crystal; symmetry; case; method; remark; result
GaInAsSb; R3m; -; PET-OMat-S (machine-learned potential); -; lowest zone-centre optic mode frequency (negative when imaginary) 40.19 1/cm
Lu₄FeIn₆Ga₆ intermetallic; Im3̄m; -; DFT (PBE); -; formation energy per atom -0.33 eV atom⁻¹
hafnium tin oxide HfSnO₄; -; sheet; DFT (PBEsol); -; EA 5.32 eV
ordered Ge₁.₅Si₁.₅N₄; R3; -; PW91; doubtful: it includes the strain energy of another functional's geometry; formation energy per atom -0.49 eV atom⁻¹
AuYH4; Cmmm; -; optB88-vdW; -; electronic density of states near the Fermi level (within about 0.2 eV) 0.079 states/eV per atom
Zn2FeO3F; R-3c; -; DFT (r2SCAN); -; magnetic moment per atom 0.00 μ_B/atom
SiGe; Pmma; -; GFN1-xTB (tight binding); -; θ_D from the mean sound velocity 382.5 K
V₃GeTe₅Se; Fmm2; -; DFT (PBE); -; formation energy per atom -0.25 eV atom⁻¹